Computed values

Q: What does DFT-r2SCAN give for Ta_Ti in Ti2MoGe6 [C222, No. 21] (1 of 8 replaced)?
A: The substitution energy is 0.66 eV.

Task: estimate the DFT-HSE06 result for the (010) surface of Au2GaTe3 [Cc] (6.6 Å film).
Answer: calculated band gap 0.00 eV